With r2SCAN+U, we obtain for FeGaMoO6 (space group P-6m2) a total magnetic moment per atom of 0.0 μB/atom.
Calculations on MgTiO2 (space group P-1) with hybrid DFT (HSE06) yield a calculated E_gap of 1.6 eV.
Calculations on SnGeO (space group C2/m) with r2SCAN+rVV10 yield a density ρ of 6.07 g cm⁻³, an energy relative to the most stable decomposition products of 80 meV atom⁻¹, an E_coh per atom of 4.36 eV/atom and a N(E_F) of 0.04 per eV per atom.
With hybrid DFT (HSE06), we obtain for Mn3Sc2In6Al13O36 (space group Cm) a calculated E_gap of 2.4 eV.
Calculations on Ni4FeGeO8 (space group R3m) with r2SCAN+U yield a formation energy from the elements of -1.4 eV/atom.
With PBEsol+DMFT at 600 K with a fixed double counting, paramagnetic, we obtain for Cr2Co4P3 (space group P-6) (double counting: fixed, bands: pbesol, kelvin: 600) a calculated paramagnetic-phase band gap from dynamical mean-field theory of 0.0 eV, a largest screened local moment along one axis from paramagnetic DMFT of 2.21 μ_B and a largest instantaneous local magnetic moment along one axis from DMFT of 2.83 μ_B.
Calculations on ordered CuTe0.2S0.8 (space group P-3m1) with HSE06+D3 yield a total magnetic moment per atom of 0.0 μB/atom.
Calculations on Ta6PdC5 (space group P63/mmc) with DFT (r2SCAN) yield a mean atomic volume of 12 Å³ per atom.